Calculated properties

MnGeO4 (Cmmm), temperature: 300; Boltzmann equation in r²SCAN; average phonon broadening relative to mode frequency at 300 K from the BTE with the r2SCAN functional: 0.80 %; wave-like tunneling fraction of the lattice thermal conductivity at 300 K from the Boltzmann transport equation with r2SCAN: 0.61 %